Computed values

We ran DFT-HSE06 on a TaNb₂Si₂(1 0 1) slab (space group P4/mbm, #127) (t_film = 12.3 Å) and found that its electronic DOS in a window of about ±0.2 eV centered on the Fermi energy is 0.442 states/eV per atom.

We ran HSEsol+SOC on Ba₂Ag (space group I4/mmm, #139) and found that its electronic DOS in a window of about ±0.2 eV centered on the Fermi energy is 0.872 states/eV per atom and its mean magnitude of the group velocity on the Fermi surface is 4.366 10⁵ m/s.

We ran r2SCAN+D3(BJ)-ATM on a MAX-phase V₂CGe(112̄0) slab (t_film = 4.5 Å) and found that its electronic DOS in a window of about ±0.2 eV centered on the Fermi energy is 0.560 states/eV per atom.

We ran DFT-r2SCAN on LuAu₃ (space group Pmmn, #59) and found that its electronic DOS in a window of about ±0.2 eV centered on the Fermi energy is 0.317 states/eV per atom.

We ran BEEF-vdW on the (010) surface of Nb5Al (space group Cmmm) (6.8 Å film) and found that its electronic DOS in a window of about ±0.2 eV centered on the Fermi energy is 1.566 states/eV per atom.

We ran HSE12s on SmNi₂Sb₂ (space group P4/nmm, #129) (remark: not the ground state) and found that its electronic DOS in a window of about ±0.2 eV centered on the Fermi energy is 0.363 states/eV per atom, its spin polarization around the Fermi energy is -7.07 % and its largest on-site spin moment is 5.909 μ_B.

We ran DFT (LDA) on a ZrNi₅B₂(1 0 0) slab (space group Immm, #71) (t_film = 5.1 Å) and found that its electronic DOS in a window of about ±0.2 eV centered on the Fermi energy is 0.644 states/eV per atom.

We ran DFT-PBEsol on a Zr₆Fe₇(101̄1) slab (space group R3̄m, #166) (t_film = 12.7 Å) and found that its electronic DOS in a window of about ±0.2 eV centered on the Fermi energy is 1.187 states/eV per atom, its spin polarization around the Fermi energy is -12.16 % and its largest on-site spin moment is 2.109 μ_B.

When a (110)-oriented film of IrCoAl₂ (~10 Å thick, outermost Al replaced by Ge) is calculated with DFT-HSE06, the electronic DOS in a window of about ±0.2 eV centered on the Fermi energy is 0.134 states/eV per atom.

When Ca₂Ir₂InSn₃ (space group Cm, #8) is calculated with DFT-HSE06, the electronic DOS in a window of about ±0.2 eV centered on the Fermi energy is 0.314 states/eV per atom.

When Sc5Ru4Au (space group P4/mmm) is calculated with DFT-PBEsol, the electronic DOS in a window of about ±0.2 eV centered on the Fermi energy is 0.575 states/eV per atom.

When a two-dimensional (2D) nanosheet of CoTeS (space group P3m1, #156) (2 ML) is calculated with DFT-HSE06, the electronic DOS in a window of about ±0.2 eV centered on the Fermi energy is 0.313 states/eV per atom.

When a NbIrIn(101̄0) slab (space group P6̄2m, #189) (t_film = 20.0 Å) is calculated with r2SCAN+D3(BJ)+SOC, the electronic DOS in a window of about ±0.2 eV centered on the Fermi energy is 0.504 states/eV per atom.

We ran DFT-r2SCAN on the (11-20) surface of ZrMo2SiC4 (space group P3m1) (5.1 Å film) and found that its electronic DOS in a window of about ±0.2 eV centered on the Fermi energy is 0.274 states/eV per atom.

We ran MS0 on a (110)-oriented film of Nb₄W₃Mo₄ (slab thickness of about 9 Å, indexed in the ordered cell, W atoms nearest the surface replaced with Ta) and found that its electronic DOS in a window of about ±0.2 eV centered on the Fermi energy is 0.740 states/eV per atom.

We ran DFT (LDA) on a (100)-oriented film of NbNi₈ (~11 Å thick ({110} of the parent cubic lattice), outermost Ni replaced by Cu) and found that its electronic DOS in a window of about ±0.2 eV centered on the Fermi energy is 1.069 states/eV per atom.

When a ZrTi₂V₂N₅(0 0 1) slab (space group I4/mmm, #139) (t_film = 10.6 Å) is calculated with TM, the electronic DOS in a window of about ±0.2 eV centered on the Fermi energy is 0.660 states/eV per atom.

When the (110) surface of ZrNb3C2N2 (space group P4/mmm) (4.5 Å film) is calculated with DFT-r2SCAN (remark: doubtful), the electronic DOS in a window of about ±0.2 eV centered on the Fermi energy is 0.567 states/eV per atom.

When CsLiHgF₆ (space group P312, #149) is calculated with DFT-r2SCAN, the electronic DOS in a window of about ±0.2 eV centered on the Fermi energy is 1.096 states/eV per atom.

When a Ti₃Cu(1 1 0) slab (space group P4/mmm, #123) (t_film = 4.0 Å) is calculated with DFT-PBEsol, the electronic DOS in a window of about ±0.2 eV centered on the Fermi energy is 1.401 states/eV per atom.

We ran DFT-PBEsol on a (100) film of Hf5C4N (about 11 Å thick ({310} on the underlying cubic axes), with O for the outermost C) and found that its electronic DOS in a window of about ±0.2 eV centered on the Fermi energy is 0.234 states/eV per atom.

We ran DFT-HSE06 on the (110) surface of HfZr2TiN4 (space group P4mm) (6.7 Å film) (remark: doubtful) and found that its electronic DOS in a window of about ±0.2 eV centered on the Fermi energy is 0.302 states/eV per atom.

When the (110) surface of Au4Sn2Bi3 (space group C2/m) (7.9 Å film) is calculated with optB88-vdW, the electronic DOS in a window of about ±0.2 eV centered on the Fermi energy is 0.364 states/eV per atom.

We ran HISS on the (100) surface of Ta4FeCo (space group I422) (9.0 Å film) (remark: doubtful: the k-mesh, or the interpolation on it, may be too coarse) and found that its electronic DOS in a window of about ±0.2 eV centered on the Fermi energy is 0.522 states/eV per atom.